DFT results

## bare buckled-dimer Ge(100), p(2×2) cell, following chlorine adsorption to 9.4 × 10¹⁴ cm⁻², 1.28 nm² supercell
HSE06//r2SCAN+rVV10 results
remark: a rebuilt layer, which a real surface needn't reach; r2SCAN+rVV10 missed its lab check on level shifts
vacuum level offset between the modified and unmodified surfaces (modified minus unmodified), referenced to the bulk-like region of the slab: 1.60 eV

## Cl adsorbed on clean In0.5Ga0.5As(110), coverage 16.5 nm⁻², 1.46 nm² supercell
HSE06//r2SCAN+rVV10 results
remark: a rebuilt layer, which a real surface needn't reach; r2SCAN+rVV10 missed its lab check on level shifts; the alloy is an ordered stand-in
vacuum level offset between the modified and unmodified surfaces (modified minus unmodified), referenced to the bulk-like region of the slab: 2.06 eV

## pristine Cu2O(111) after adsorption of 14.5 HCl/nm², 1.24 nm² supercell
RPBE//r2SCAN+rVV10 results
remark: a rebuilt layer, which a real surface needn't reach
vacuum level offset between the modified and unmodified surfaces (modified minus unmodified), referenced to the bulk-like region of the slab: 0.52 eV

## GaN(0001) with 75% of the surface Ga atoms terminated by NH2 and 25% by NH3, after replacement of 1.0 NH2/nm² with Cl, 1.05 nm² supercell
rev-vdW-DF2//r2SCAN+rVV10 results
remark: the polar slab has an unscreened field
vacuum level offset between the modified and unmodified surfaces (modified minus unmodified), referenced to the bulk-like region of the slab: 0.29 eV

## initially bare α-quartz SiO2(0001), closed by siloxane bridges, after replacing 4.9 O per nm² by S, 1.44 nm² supercell
r2SCAN+rVV10 results
vacuum level offset between the modified and unmodified surfaces (modified minus unmodified), referenced to the bulk-like region of the slab: 0.01 eV

## initially unpassivated 4H-SiC(11-20) with 14.9 nm⁻² adsorbed O, 1.07 nm² supercell
RPBE//r2SCAN+rVV10 results
remark: a lower structure may exist; a rebuilt layer, which a real surface needn't reach; r2SCAN+rVV10 missed its lab check on level shifts
vacuum level offset between the modified and unmodified surfaces (modified minus unmodified), referenced to the bulk-like region of the slab: 0.76 eV

## fluorinated (001) surface of monoclinic HfO2, with 7.6 bridging F per nm², after adsorbing 5.7 HF per nm², 1.05 nm² supercell
HSE06//r2SCAN+rVV10 results
remark: a rebuilt layer, which a real surface needn't reach; the starting surface has a lower form
vacuum level offset between the modified and unmodified surfaces (modified minus unmodified), referenced to the bulk-like region of the slab: -0.11 eV

## HF-dosed m-WO3(001), initially clean, at an uptake of 5.5 HF nm⁻², 1.08 nm² supercell
r2SCAN+rVV10 results
vacuum level offset between the modified and unmodified surfaces (modified minus unmodified), referenced to the bulk-like region of the slab: 0.01 eV

## initially pristine α-MoO3(010) after substitution of 2 Cl for each of 0.8 O atoms per nm², 1.29 nm² supercell
RPBE//r2SCAN+rVV10 results
remark: a rebuilt layer, which a real surface needn't reach; the slab may be too thin
vacuum level offset between the modified and unmodified surfaces (modified minus unmodified), referenced to the bulk-like region of the slab: -0.19 eV

## β-Si3N4(10-10) with 4.5 NH2 and 4.5 NH per nm², after replacing 0.8 NH2 per nm² by F, 1.32 nm² cell
HSE06//r2SCAN+rVV10 results
vacuum level offset between the modified and unmodified surfaces (modified minus unmodified), referenced to the bulk-like region of the slab: 0.23 eV

## a rearranged form of hydroxylated tetragonal SrTiO3(001), SrO-ended, with OH that bridge two Sr and lattice OH, after replacing 6.6 OH per nm² by F, 1.21 nm² cell
r2SCAN+rVV10 results
vacuum level offset between the modified and unmodified surfaces (modified minus unmodified), referenced to the bulk-like region of the slab: 1.51 eV

## initially clean rutile GeO2(110) with 3.7 O atoms per nm² each replaced by 2 Cl atoms, 1.07 nm² supercell
rev-vdW-DF2//r2SCAN+rVV10 results
remark: sensitive to the slab's thickness
vacuum level offset between the modified and unmodified surfaces (modified minus unmodified), referenced to the bulk-like region of the slab: -0.03 eV